Calculated properties

With PBE0-D3(BJ)//ωB97X-D3(BJ), we obtain for the gas-phase protolysis RhCp(CO)2 + HCOOH → Rh(HCOO)(CO)2 + CpH (remark: the same calculation in ωB97M-V missed its lab check on transition metals' reaction enthalpies) a ΔH of reaction at 298 K of 72.9 kJ mol⁻¹.

Calculations on the gas-phase reaction WOCl4 + SiH4 → W(O)HCl3 + SiH3Cl with ωB97M(2)//PBE0-D3(BJ) (remark: not checked against measurements) yield an enthalpy change of the reaction at 298 K of -5.7 kJ mol⁻¹.

Calculations on the gas-phase abstraction Ni(dmap)2 + OH → Ni(CH3N(CH3)CH2C(CH3)O)(dmap) + H2O (dmap: 1-dimethylamino-2-propoxide) with r2SCAN-D4//ωB97X-D3(BJ) (remark: the same calculation in ωB97M-V missed its lab check on transition metals' reaction enthalpies) yield a ΔH of reaction at 298 K of -132.9 kJ mol⁻¹.

With PW6B95-D3(BJ)//ωB97X-D3(BJ), we obtain for the gas-phase reaction HfCpCl3 + Si(OOH)(OSiH3)3 → Hf(OOSi(OSiH3)3)CpCl2 + HCl (second reactant: a molecular model of a hydroperoxide; surface modeled: silica) (remark: not checked against measurements; the new group bends back onto the metal, which a surface may not allow) a ΔH of reaction at 298 K of -24.5 kJ mol⁻¹.

Calculations on the gas-phase reaction Sn(hmds)2 + HF → SnF(hmds) + SiMe3(NHSiMe3) (hmds: bis(trimethylsilyl)amido) with PBE0-D3(BJ) (remark: not checked against measurements) yield an enthalpy change of the reaction at 298 K of -71.1 kJ mol⁻¹ and a ΔS_rxn at 298 K and 1 bar of 86 J/(mol K).

With PBE0-D3(BJ)//ωB97X-D3(BJ), we obtain for the gas-phase reaction Al(CH3)3 + Si(NH2)(OSiH3)3 → Al(NHSi(OSiH3)3)(CH3)2 + CH4 (second reactant: a molecular model of an amino group on oxide; surface modeled: silicon oxynitride) (remark: not checked against measurements; the new group bends back onto the metal, which a surface may not allow) a ΔH of reaction at 298 K of -119.1 kJ mol⁻¹.

With ωB97M(2)//PBE0-D3(BJ), we obtain for the gas-phase reaction Sn(nPr)Cl3 → SnHCl3 + propene (remark: not checked against measurements) an enthalpy change of the reaction at 298 K of 127.7 kJ mol⁻¹.

Calculations on the gas-phase reaction SiI2(CH3)2 → SiI2CH2 + CH4 with optB88-vdW//PBE0-D3(BJ) (remark: not checked against measurements) yield a molar reaction enthalpy at 298 K of 216.7 kJ mol⁻¹.